Simulation summary

## AuBe [P213]
r2SCAN results
lattice constant a: 4.687 Å
experimental value: a = 4.67 Å (β, FeSi type (B20))

## PdIr [P4/mmm]
PBE results
lattice constant a: 2.745 Å
c: 3.922 Å
calculated density: 16.78 g/cc
mean nearest-neighbour distance: 2.745 Å
shortest interatomic distance d_min: 2.745 Å

## SnCdP₂ [P3m1]
PBEsol results
lattice constant a: 4.144 Å
c: 6.784 Å
calculated density: 4.825 g/cc
mean nearest-neighbour distance: 2.501 Å
shortest interatomic distance d_min: 2.454 Å
experimental value: SnCdP2 (chalcopyrite, I-42d): density 4.85 g/cm³ (298 K, X-ray)

## MoZrN₂ [P3m1], titanium substitutional on zirconium, 1 in 9
PBEsol results
lattice constant a: 2.968 Å
c: 5.554 Å
average bond length at the dopant site (6 nearest neighbors): 2.228 Å
relative change in volume per atom: -1.143 %

## CuAgCs₂O₂ [C2/m]
PBE results
lattice constant a: 11.08 Å
length of lattice vector b: 5.891 Å
c: 5.401 Å
calculated density: 4.420 g/cc
mean nearest-neighbour distance: 2.274 Å
β (conventional cell): 90.17 degrees

## Al₂O₃ [R3m], gallium substitutional on aluminum (5-fold site), 1 in 14
r2SCAN results
lattice constant a: 3.015 Å
c: 17.38 Å
average bond length at the dopant site (5 nearest neighbors): 1.882 Å
relative change in volume per atom: 1.181 %

## Ta₂HfC₃ [P2/m]
PBEsol results
lattice constant a: 5.502 Å
length of lattice vector b: 3.173 Å
c: 7.779 Å

## Al4As3P [P-43m], Ni substituting for Al, 1 in 16
r2SCAN results
lattice constant a: 5.608 Å
average bond length at the dopant site (4 nearest neighbors): 2.350 Å
relative change in volume per atom: -0.858 %

## Nb₅TaAs₃P₃ [Cm]
PBEsol results
lattice constant a: 11.93 Å
length of lattice vector b: 3.380 Å
c: 10.12 Å
β (conventional cell): 106.4 degrees

## ordered InP₀.₇₅As₀.₂₅ [I4̄2m]
r2SCAN results
lattice constant a: 5.955 Å
c: 11.91 Å

## GaInAsSb [R3m]
PBE results
lattice constant a: 4.385 Å
c: 21.68 Å

## As₂O₅ [Fdd2]
PBEsol results
lattice constant a: 8.635 Å
length of lattice vector b: 17.82 Å
c: 5.698 Å

## ordered NiAs₀.₅Sb₀.₅ [P6̄m2]
PBEsol results
lattice constant a: 3.762 Å
c: 5.023 Å

## ordered ZnSe₀.₅Te₀.₅ [R3m], cadmium substitutional on zinc (next to 1 Se and 3 Te), 1 in 14
PBE results
lattice constant a: 4.241 Å
c: 20.77 Å
average bond length at the dopant site (4 nearest neighbors): 2.748 Å
relative change in volume per atom: 1.554 %

## NbWS2Te2 [P3m1], Ta substituting for Nb, 25% Ta
PBE+D3(BJ) results
remark: doubtful: the cells may differ in a second way, such as a distortion that only some of them made, so their differences needn't come from the stated change
lattice constant a: 3.396 Å
c: 12.91 Å
average bond length at the dopant site (3 nearest neighbors): 2.424 Å
relative change in volume per atom: 0.231 %

## Cd₂Cu₃Co₃N₂ [P4̄m2], manganese substitutional on copper (site 2 of 2), 16.7% Mn
PBE results
lattice constant a: 3.871 Å
c: 7.925 Å
average bond length at the dopant site (2 nearest neighbors): 1.894 Å
relative change in volume per atom: -0.178 %

## CdMg₂O₃ [P3̄m1], phosphorus substitutional on oxygen (next to 3 Cd and 3 Mg), 1 in 12
PBE results
lattice constant a: 3.160 Å
c: 8.093 Å
average bond length at the dopant site (6 nearest neighbors): 2.456 Å
relative change in volume per atom: 6.697 %

## InCuAgPt [Pmmm], gold substitutional on platinum, 12.5% Au
PBE results
lattice constant a: 3.986 Å
length of lattice vector b: 3.998 Å
c: 4.197 Å
average bond length at the dopant site (12 nearest neighbors): 2.904 Å
relative change in volume per atom: 0.773 %

## HfZr2TiO8 [Pm]
PBEsol results
lattice constant a: 5.335 Å
length of lattice vector b: 3.408 Å
c: 7.579 Å

## SnPbS₂ [Amm2]
r2SCAN+rVV10 results
lattice constant a: 4.146 Å
length of lattice vector b: 4.101 Å
c: 11.64 Å

## Ga2AlSbAs2 [P3m1]
PBEsol results
lattice constant a: 4.125 Å
c: 10.12 Å
calculated density: 4.876 g/cc
mean nearest-neighbour distance: 2.487 Å
shortest interatomic distance d_min: 2.456 Å

## Hf₂SSe₂Te, 2D slab
r2SCAN results
lattice constant a: 3.794 Å
length of lattice vector b: 6.558 Å
out-of-plane distance between the outermost atoms: 3.358 Å

## ZnSnSe₂ [R3m], aluminum substitutional on zinc, 14.3% Al
PBE+D3(BJ) results
lattice constant a: 3.962 Å
c: 23.57 Å
average bond length at the dopant site (3 nearest neighbors): 2.372 Å
relative change in volume per atom: -0.093 %

## 2H-WTe₂
r2SCAN+rVV10 results
lattice constant a: 3.539 Å
c: 14.21 Å
calculated density: 9.458 g/cc
mean nearest-neighbour distance: 2.723 Å
mean layer spacing: 7.107 Å
experimental value: WTe2 (orthorhombic, Pmn21): density 9.51 g/cm³